First-principles data

(Na, Al)-codoped ZnO in the rocksalt structure (16.7% and 16.7% of cation sites, respectively), unstressed, disorder represented by a single Zn32Na8Al8O48 quasirandom cell by DFT (PBEsol) (remark: the same calculation in r2SCAN+rVV10 missed its lab check) → energy relative to the wurtzite phase 58.9 meV per formula unit
uncovered (111) face of CoSi2 with a terminal silicon–cobalt–silicon trilayer, S atom (bonded to H and C, and to Co of the surface) of intact adsorbed EtSH, adsorbate coverage of 0.91 per nm² by r2SCAN+rVV10 → bond length S-H 1.36 Å, bond length S-C 1.84 Å, bond length S-Co (to the surface) 2.23 Å, height above the adsorbate-free surface's top heavy atom 1.9 Å